compound & space group & functional & formation enthalpy [eV/atom] \\
\hline
Ga$_3$AuNi$_4$ & #123 & r2SCAN+rVV10 & -0.29 \\